Calculated properties

crystal & symmetry & system & theory & result & lab value \\
\hline
C54 titanium digermanide & - & +2% [100] uniaxial strain & DFT (PBEsol) & average DOS within approximately ±0.2 eV of the Fermi level 0.353 states/eV per atom; total energy per atom referenced to zero strain 3.924 meV per atom; σ$_{uniaxial}$ (tensile > 0) 4.117 GPa & - \\
tetragonal ScPd$_{5}$In$_{2}$ & I4/mmm & - & DFT-LDA & average DOS within approximately ±0.2 eV of the Fermi level 0.328 states/eV per atom & - \\
orthorhombic NbNiSi$_{3}$ & Cmmm & under uniaxial strain of +1.6% in the [001] direction, other dimensions fixed & HSE06 hybrid DFT & average DOS within approximately ±0.2 eV of the Fermi level 0.404 states/eV per atom; total energy per atom referenced to zero strain 2.996 meV per atom; σ$_{uniaxial}$ (tensile > 0) 4.231 GPa & - \\
tetragonal Ag$_{4}$In$_{3}$ & I4/mmm & at 20 gigapascals & r2SCAN meta-GGA & average DOS within approximately ±0.2 eV of the Fermi level 0.247 states/eV per atom & - \\
orthorhombic Hf$_{3}$TiC$_{3}$N & Amm2 & - & r2SCAN meta-GGA & average DOS within approximately ±0.2 eV of the Fermi level 0.173 states/eV per atom & - \\
tetragonal RuPt$_{2}$Ni$_{2}$Co$_{5}$ & P4mm & - & TM & average DOS within approximately ±0.2 eV of the Fermi level 1.159 states/eV per atom; spin polarization ratio near the Fermi energy -54.52 %; highest spin moment of any atom 1.933 μB & - \\
Ru4Cu3Ag2 & Imm2 & - & TASK & average DOS within approximately ±0.2 eV of the Fermi level 0.870 states/eV per atom & - \\
BaCrS2 & P4/nmm & -1.5% biaxial strain in the (001) plane & WC & average DOS within approximately ±0.2 eV of the Fermi level 0.133 states/eV per atom; spin polarization ratio near the Fermi energy 58.32 %; highest spin moment of any atom 3.576 μB & - \\
orthorhombic CsInTe & Cmcm & - & DFT (PBEsol) & average DOS within approximately ±0.2 eV of the Fermi level 0.087 states/eV per atom & - \\
monoclinic Ni$_{3}$SbI$_{3}$ & Pm & - & optB88-vdW & average DOS within approximately ±0.2 eV of the Fermi level 1.019 states/eV per atom & - \\
rhombohedral Mo$_{2}$Hf$_{2}$C$_{3}$ & R3m & - & r2SCAN meta-GGA & average DOS within approximately ±0.2 eV of the Fermi level 0.437 states/eV per atom & - \\
orthorhombic Mn$_{3}$B$_{4}$ & Immm & at 8 gigapascals & v2-sregTM & average DOS within approximately ±0.2 eV of the Fermi level 0.448 states/eV per atom; spin polarization ratio near the Fermi energy 10.72 %; highest spin moment of any atom 2.079 μB & Mn3B4 (Immm) at ambient pressure: ordered moment 0.44 μB (powder, for Mn, Mn at 4(g) site, neutron diffraction) \\
Ca2Pd3AgGa4 & P-4m2 & -1% biaxial strain in the (001) plane & r2SCAN meta-GGA & average DOS within approximately ±0.2 eV of the Fermi level 0.474 states/eV per atom; mean biaxial stress (tension positive) -0.595 GPa & - \\
monoclinic Hf$_{2}$TiTe$_{6}$ & C2/m & biaxially strained by +1% in the (100) plane & rev-vdW-DF2 & average DOS within approximately ±0.2 eV of the Fermi level 0.351 states/eV per atom; total energy per atom referenced to zero strain 0.707 meV per atom; mean biaxial stress (tension positive) 0.396 GPa & - \\
hexagonal Zr$_{2}$S & P6$_{3}$/mmc & - & DFT-LDA & average DOS within approximately ±0.2 eV of the Fermi level 0.452 states/eV per atom & - \\
tetragonal HfRu$_{4}$Zn$_{2}$Ge & P4/mmm & - & LDA (VWN) & average DOS within approximately ±0.2 eV of the Fermi level 0.996 states/eV per atom & - \\
Sr2Ni2As2N & C2/m & +2% uniaxial strain along [001] & r2SCAN meta-GGA & average DOS within approximately ±0.2 eV of the Fermi level 0.589 states/eV per atom; total energy per atom referenced to zero strain 2.546 meV per atom; σ$_{uniaxial}$ (tensile > 0) 2.069 GPa & - \\
tetragonal AlPd$_{6}$Te & P4/mmm & - & r2SCAN meta-GGA & average DOS within approximately ±0.2 eV of the Fermi level 0.514 states/eV per atom; Hill-averaged shear modulus G$_{H}$ 45.05 GPa; isotropic Young's modulus in the Voigt–Reuss–Hill (VRH) scheme 123.5 GPa; C$_{11}$ 208.6 GPa; C$_{12}$ 138.8 GPa; C$_{13}$ 136.2 GPa & - \\
rhombohedral PdPbI$_{6}$ & R-3m & - & DFT-LDA & average DOS within approximately ±0.2 eV of the Fermi level 0.437 states/eV per atom & - \\
monoclinic ZrTiSSe$_{3}$ & Pm & +1% [001] uniaxial strain & DFT-LDA & average DOS within approximately ±0.2 eV of the Fermi level 0.157 states/eV per atom & - \\
tetragonal ErLi$_{2}$Au$_{3}$ & P4/mmm & at the lattice parameters of LaLi$_{2}$Au$_{3}$ & DFT-LDA & average DOS within approximately ±0.2 eV of the Fermi level 2.846 states/eV per atom; spin polarization ratio near the Fermi energy -89.93 %; highest spin moment of any atom 2.381 μB & - \\
rhombohedral Ti$_{5}$Ga$_{2}$N$_{3}$ & R-3m & at 6 gigapascals & WC & average DOS within approximately ±0.2 eV of the Fermi level 0.501 states/eV per atom & - \\
cubic Sc$_{2}$Pt$_{6}$B & Fm-3m & - & HSE06 hybrid DFT & average DOS within approximately ±0.2 eV of the Fermi level 0.523 states/eV per atom & - \\
trigonal WPt$_{2}$SSe$_{5}$ & P3m1 & - & rev-vdW-DF2 & average DOS within approximately ±0.2 eV of the Fermi level 0.169 states/eV per atom & - \\